Computed values

According to HSE06-D3(BJ)//r2SCAN+rVV10, the reaction Ga* + F* + HCl(g) → GaCl* + HF(g) at a top Ga atom (originally bonded to 5 F) on amorphous GaF3 (1.39 nm² cell) (remark: not checked against measurements; one site of one small amorphous model) has a reaction energy for uptake of the ligand of -0.46 eV.
At the DFT-PBEsol level, a 6-atom Mo cluster on bare α-Al2O3(0001) (lowest form found, unreacted with the surface) (remark: the same calculation in r2SCAN+rVV10 missed its lab check) shows an island binding energy per atom with respect to well-separated adatoms (> 0 if bound) of 3.19 eV, an energy per atom relative to the bulk metal of 2.34 eV, an E_b/n relative to isolated gas-phase atoms (positive = bound) of 4.78 eV, an E_4 + E_2 − E_N (adsorbed clusters, N the total number of atoms) of 4.01 eV and an E_3 + E_3 − E_N (adsorbed clusters, N the total number of atoms) of 3.61 eV.
According to r2SCAN+rVV10, a surface Hf atom (bonded to 6 O, and to O of the adsorbate; 3.3 Å below the adsorbate-free surface's top heavy atom) beside intact adsorbed EtOH on OH-terminated amorphous HfO2 (6.7 OH nm⁻²) (adsorbed at a surface density of 0.84 × 10¹⁴ per cm²) (remark: one small patch, and a learned potential made the glass) has a shortest Hf–O bond of 2.00 Å, a longest Hf–O bond length of 2.25 Å and a length of the Hf-O bond to the adsorbed species of 2.40 Å.
At the RPBE on r2SCAN geometries level, zinc replacing titanium in Ti5Si3 (P63/mcm) (lowest-energy inequivalent site, rich limits bounded by the elemental phases or spontaneous vacancy formation, competing compounds not considered) (remark: not checked against measurements) shows a solution energy of Zn under Ti-rich conditions, relative to bulk Zn of 1.74 eV and a solution energy of Zn under Si-rich conditions, relative to bulk Zn of 0.54 eV.
According to ωB97M-V//ωB97X-D3(BJ), gaseous iPr (name: isopropyl radical) (remark: not checked against measurements) has a vertical IE of 7.57 eV.
According to RPBE ΔSCF on r2SCAN+rVV10 geometries, a surface Co atom (bonded to 9 Co, and to Cl of the adsorbate; level with the adsorbate-free surface's top heavy atom; one of 3 alike) beside the adsorbed product of the step HfCl4 → HfCl3* + Cl* on pristine cobalt (0001) substrate (adsorbed at a surface density of 1.19 × 10¹⁴ per cm²) (remark: its lab check passed, but had no case like this; its calibration, in a metal, may not carry over; the product may have lower forms; about the mean of a spin-split line) has a Co 2p3/2 core-level binding energy (CLBE, Fermi-level reference, aligned to one measured peak) of 778.09 eV.
At the scalar-relativistic ωB97M-V level, the Ar–Ar pair (neutral atoms, isolated) (lowest-energy spin-unrestricted solution found) (remark: unlike r2SCAN's) shows a N↑ − N↓ at 0.3 Å separation of 0.00 and a N↑ − N↓ at 1 Å separation of 0.00.
According to DFT-r2SCAN, an In atom (bonded to 5 O and 1 H; to 6 O without the defect; 2.03 Å from the defect) at an O vacancy holding one H (charge +1; as H on metal; the missing O was bonded to 4 In; nearest metals In at 2.0 Å, In at 2.2 Å, In at 2.8 Å, In at 3.0 Å and In at 3.6 Å) in a-In-Zn-O (cation ratio In:Zn = 5:1) (remark: not checked against measurements; a learned potential made the glass; without the cell's charged background, about 0.2 eV higher per unit of positive charge; with the core hole its sign may differ) has an initial-state chemical shift of the In 1s binding energy from its mean in the defect-free film of 0.14 eV and an initial-state contribution to the In 1s binding energy shift, referenced to the same atom with no defect present of 0.32 eV.
According to RPBE on rescaled rev-vdW-DF2 geometries, B in place of one Si atom 3.3 Å below the Ni/Si-terminated NiSi(010) surface (axes b < a < c) (remark: the same calculation in rev-vdW-DF2 missed its lab check on pure metals) has a substitution energy of B for Si (B referenced to gas-phase BH3 minus 3/2 H2, Si to solid Si) of 0.42 eV and an E_segr from a like site at 5.0 Å depth to this site (negative if exothermic) of 0.05 eV.
According to r2SCAN+rVV10, the reaction HCl(g) → Cl(surface) + 1/2 H2(g) on Cl-covered Cu(110) at a coverage of 16.7 Cl atoms/nm², starting from the clean surface (A = 0.72 nm² per surface cell) (remark: this method missed its lab check; a rebuilt layer, which a real surface needn't reach) has a ΔE_r averaged over coverage from 0 to this value of -0.78 eV.
At the DFT (LDA) level, polar Pca2₁ Hf0.5Zr0.5O2 containing Sc on 6.25% of cation sites together with compensating O-site vacancies on 1.56% of O sites (uniform switching with polar-spacer interchange, (111) film, ε_biax = -2%, one quasirandom Hf15Zr15Sc2O63 cell) (remark: the same calculation in r2SCAN+rVV10 missed its lab check; real films switch at far lower fields) shows an E_c,int from the path's maximum slope, forward direction of 9.7 MV/cm and a homogeneous-switching coercive field from the path's steepest slope, backward of 8.3 MV/cm.
According to ωB97M-V//PBE0-D3(BJ), the gas-phase reaction Y(OEt)3 → Y(OEt)2 + OEt (remark: not checked against measurements) has a bond strength as the dissociation enthalpy at T = 298 K of 458.9 kJ mol⁻¹, a Gibbs free energy of reaction at 298 K and 1 bar of 412 kJ mol⁻¹, a Gibbs free energy of reaction at 500 K and 1 bar of 376 kJ mol⁻¹ and a Gibbs free energy of reaction at 700 K and 1 bar of 341 kJ mol⁻¹.
According to RPBE//rev-vdW-DF2, MoI3/Mo(321) (remark: the same calculation in rev-vdW-DF2 missed its lab check; a bond is so stretched that an adsorbate may be little more than its pieces; some starts fell apart, so it may be short-lived) has a chemisorption or physisorption energy (negative if bound) of -6.29 eV and a formation energy (reference species: Mo(s), HI(g), H2(g)) of -5.94 eV.
At the DFT-r2SCAN level, wurtzite GaN ((0001) film at -2% biaxial strain, single domain) (remark: not checked against measurements) shows a piezoelectric coefficient e33 of 0.52 C m⁻², a piezoelectric coefficient e31 of -0.61 C m⁻², a piezoelectric coefficient e15 of -0.39 C m⁻² and an effective thin-film piezoelectric coefficient e31,f of -0.73 C m⁻².
According to r2SCAN ΔSCF on r2SCAN+rVV10 geometries, an Al atom (bonded to 3 C, and to O of the surface) of intact adsorbed AlMe3 on α-SiO2(0001) (quartz) with 9.7 geminal Si–OH groups per nm² (adsorbed at a surface density of 0.70 × 10¹⁴ per cm²) (remark: not checked against measurements) has a binding-energy shift ΔE_B of the Al 2p3/2 level relative to Al with 3 C neighbors in gaseous Me3Al of -1.44 eV, an initial-state part of the Al 2p3/2 shift (relative to Al bonded to 3 C in gaseous AlMe3) of -0.52 eV and a final-state (screening) part of the Al 2p3/2 shift (relative to Al bonded to 3 C in gaseous AlMe3) of -0.92 eV.
At the DFT-HSE06 level, near-interfacial V_O in an amorphous HfO2/In2O3 bilayer, both layers amorphous (5.4 Å into the amorphous HfO2 from interface 1, total charge +1, reaction: H in the O vacancy → the vacancy + H on a nearby anion) (remark: one path at one site in one model; an end point may not be fully relaxed; the products have a lower arrangement; not checked against measurements) shows an activation energy for the reverse reaction, E_a,r of 0.42 eV and a reaction energy ΔE_r (E_FS − E_IS) of 1.92 eV.
According to CCSD(T)//ωB97X-D3(BJ), gaseous B(O)Me (name: methyloxoboron) (remark: not checked against measurements) has a vertical IE of 12.73 eV and an AIE of 12.21 eV.
At the B3LYP-D4/C-PCM with no outer waters level, [SnF(OH)4(H2O)]- (solvent: water) (S = 0 state in an octahedral environment) shows a highest normal-mode frequency (harmonic) of 3815 cm⁻¹.
According to ωB97X-D3(BJ), the gas-phase reaction Si(CH3)2(N(CH3)2)2 + Si(CH3)(OSiH3)3 → Si(CH3)3(N(CH3)2) + Si(OSiH3)3(N(CH3)2) (second reactant: a molecular model of a methyl; surface modeled: a low-k organosilicate) has a ΔS_rxn at 298 K and 1 bar of 20.4 J/(mol K) and a ZPE correction to ΔH_rxn of -0.9 kJ mol⁻¹.
At the ωB97M-V//ωB97X-D3(BJ) level, the gas-phase dissociative electron attachment e⁻ + TiF3 → TiF2 + F⁻ (remark: not checked against measurements) shows a thermochemical threshold E_th(0 K) of 2.95 eV.
At the r2SCAN+rVV10 level, Y/F co-substituted tetragonal ZrO2 of space group P42/nmc, with Y on 3.12% of cation sites and F on 1.56% of anion sites (zero stress, one Zr31YO63F special quasirandom structure (SQS)) shows a mean atomic charge of Y from Bader analysis of 2.27 e, a mean atomic charge of Zr from Bader analysis of 2.70 e, a mean atomic charge of O from Bader analysis of -1.35 e and a mean atomic charge of F from Bader analysis of -0.83 e.
According to ωB97M-V/C-PCM//B3LYP-D4, the aqueous cleavage of the Ti-N bond of Ti(OH)3-NHTi(OH)3 (a cluster model of the oxidised surface of a nitride of Ti) by NH2OH (by its O) (3 further explicit waters, etchant at 1 mol/L, a path on which the metal first binds the new group) (remark: this method missed its lab check; rough, as its top isn't a saddle; the metal has fewer neighbors than in many solids, so may react far more easily than its film; the metal may hold too few waters; ωB97M-V's barriers on metals are below measured ones; forms with a further bridge, which can be much lower, were left out) has an overall free-energy barrier ΔG‡ (25 °C, largest climb from the reactants or any earlier minimum) of 33.2 kJ mol⁻¹ and a log10 of the Eyring rate constant per bond (s⁻¹) at 25 °C and 1 M etchant of 7.0.
At the HSE06 ΔSCF on r2SCAN+rVV10 geometries level, an Al atom (in CH3Al; bonded to C, and to 3 Si of the surface) of reacted AlHMe2 (split into CH4Al (on Si) and CH3 (on Si)) on bare Si(100) p(2×2) surface with tilted dimers (adsorbed at a surface density of 0.85 × 10¹⁴ per cm²) (remark: not checked against measurements; other products may be lower) shows a core-level Al 2p3/2 binding-energy shift (relative to Al bonded to H and 2 C in gaseous AlHMe2) of -1.21 eV.
At the PBE0-D3(BJ) level, gaseous InMe2(NH2) shows a R(In-C), central atom-ligand of 2.149 Å, a R(In-N), central atom-ligand of 2.024 Å, an intrinsic atomic orbital charge on the central In of 1.03 e and an atoms-in-molecules (AIM) charge of the central In atom of 1.35 e.